Calculated properties

* MnCr2VSe6 (R-3): r2SCAN largest site-resolved magnetic moment 4.16 μ_B, saturation magnetic polarisation J_s 0.67 T, spin polarization ratio at the Fermi energy (absolute value) 100 %, magnetic energy difference ΔE = E_other − E_FM (lowest-energy other order) 15 meV per magnetic atom